At the r2SCAN level, germanium-site carbon (site 3 of 4) in ordered Sn0.125Si0.375Ge0.5 [Cm] (with 25% carbon) shows a computed ε(lowest unoccupied) − ε(highest occupied) of 0.000 eV.

At the PET-OMAD-S (machine-learned potential) level, SnPb3Se4 [Pm-3m] shows a bulk modulus K of 48 GPa.

Experiment gives Si (Cmcm) a band gap of 1.3 eV (Si24, orthorhombic, direct, approximate value). According to PBE0@PBE, open-framework silicon (Si24) [Cmcm] has a computed VBM–CBM gap of 1.68 eV.

At the PW91 level, a (001) thin film of manganese(II) oxide (approximately 11 Å thick, with Fe on the outermost Mn sites) shows a WF of 3.32 eV.